{"formula": "SrC6F36P2", "sg": "No. 148", "xc": "r²SCAN+rVV10", "formation energy per atom [eV per atom]": -2.39}
{"formula": "Au5Fe2As3", "sg": "No. 36", "xc": "r²SCAN+rVV10", "formation energy per atom [eV per atom]": 0.14}
{"formula": "Ni3Mn2Si3", "sg": "No. 11", "xc": "r2SCAN", "formation energy per atom [eV per atom]": -0.46}
{"formula": "AlFe10B3", "sg": "No. 225", "xc": "r2SCAN", "formation energy per atom [eV per atom]": -0.12}